Computed values

amorphous Sb26As25Se49 by r²SCAN with HSE06's shift (remark: a learned potential made the glass) -> refractive index at 1550 nm 3.384
amorphous (SiO2)0.625(MgO)0.333(Al2O3)0.042 by r²SCAN with HSE06's shift (remark: a learned potential made the glass) -> theoretical optical band gap (Tauc) 6.28 eV, refractive index at 633 nm 1.556
amorphous Ti53Zr47 by DFT (r2SCAN) (remark: a learned potential made the glass) -> dens. 5.625 g/cm^3, average number of nearest neighbors per atom 12.1, average bond length 3.043 Å, energy of formation 0.136 eV/atom
amorphous Ge31Te38S31 by DFT (r2SCAN) (remark: a learned potential made the glass) -> static relative permittivity 13.8
amorphous (ZnO)0.691(SnO2)0.262(Al2O3)0.047 by r²SCAN+rVV10 (remark: a learned potential made the glass) -> dens. 5.688 g/cm^3, Young's modulus of elasticity 104 GPa, average cation coordination number 4.64, average bond length 1.995 Å, energy of formation -1.78 eV/atom
amorphous Hf₂₅Mg₁₀.₄Sr₃.₁O₅₇.₉N₃.₇ by r²SCAN+rVV10 (remark: a learned potential made the glass) -> dens. 7.711 g/cm^3, Young's modulus of elasticity 128 GPa, average cation coordination number 5.88, average bond length 2.137 Å, energy of formation -3.39 eV/atom
amorphous Ge18As45Te37 by DFT (r2SCAN) (remark: a learned potential made the glass) -> static relative permittivity 19.7
amorphous W60Si40 (at.%) by DFT (r2SCAN) (remark: a learned potential made the glass) -> dens. 13.59 g/cm^3, average number of nearest neighbors per atom 12.1, average bond length 2.766 Å, energy of formation 0.116 eV/atom
amorphous Zn77Hf23 oxide by r²SCAN+rVV10 (remark: a learned potential made the glass) -> dens. 6.644 g/cm^3, Young's modulus of elasticity 97.0 GPa, average cation coordination number 4.63, average bond length 2.019 Å, energy of formation -2.18 eV/atom
amorphous (Al2O3)0.258(SrO)0.403(SiO2)0.34 by r²SCAN+rVV10 (remark: a learned potential made the glass) -> dens. 3.333 g/cm^3, Young's modulus of elasticity 79.3 GPa, average cation coordination number 5.01, average bond length 2.108 Å, energy of formation -3.22 eV/atom
amorphous Al83Nb17 oxide by r²SCAN with HSE06's shift (remark: a learned potential made the glass) -> theoretical optical band gap (Tauc) 4.73 eV, refractive index at 633 nm 1.819
amorphous Ge14Te14Se58S14 by r²SCAN with HSE06's shift (remark: a learned potential made the glass) -> refractive index at 1550 nm 2.669
amorphous Ge19Si22As7Se52 by r²SCAN with HSE06's shift (remark: a learned potential made the glass) -> refractive index at 1550 nm 2.654
amorphous Zr72Ta28 oxide by DFT (r2SCAN) (remark: a learned potential made the glass) -> static relative permittivity 22.5
amorphous Ge31As19Se32Te18 by DFT (r2SCAN) (remark: a learned potential made the glass) -> static relative permittivity 16.3
amorphous Si66Y23P11 oxide by r²SCAN with HSE06's shift (remark: a learned potential made the glass) -> theoretical optical band gap (Tauc) 6.77 eV, refractive index at 633 nm 1.586